First-principles data

clean (110) surface of GaAs, surface As atom (bonded to H and 3 Ga; 0.4 Å below the adsorbate-free surface's top heavy atom) beside reacted HCl (split into Cl (on Ga) and H (on As)), 0.74 nm⁻² coverage / r2SCAN ΔSCF on r2SCAN+rVV10 geometries (remark: its lab check passed, but had no case like this; other products may be lower) / ΔEB(As 3d5/2) relative to the substrate line: 0.83 eV / As 3d5/2 CLS in the initial-state approximation, relative to the substrate peak: 0.49 eV / final-state term of ΔEB(As 3d5/2) relative to the substrate peak: 0.34 eV